DFT results

We ran a learned potential, on a structure that the potential relaxed and DFT didn't on monoclinic Cs$_{7}$KSc$_{20}$O$_{34}$ (space group P2/m) and found that its volume after relaxation with a machine-learning interatomic potential instead of DFT is 16.03 Å³/atom, its MLFF formation energy E$_{form}$ of the MLFF-optimised structure without DFT re-optimisation is -3.390 eV atom⁻¹ and its MLIP energy above competing phases (MLIP-relaxed structure, no DFT relaxation) is 97 meV/atom. We ran r2SCAN on SrBAsO5 (space group P31) and found that its total magnetic moment per atom is 0.00 μ_B/atom. We ran r2SCAN on the (0001) surface of Zr5Hg2Tl2C2N2 (space group P-3m1) (remark: on (0001), next to Hg and Tl) and found that its E$_{FS}$(H$_{2}$ dissociation, adjacent fragments, r²SCAN) is 1.09 eV. When CeThO4 (space group I41/amd) is calculated with r2SCAN, the shear modulus is 83 GPa and the elastic modulus (E) is 218 GPa.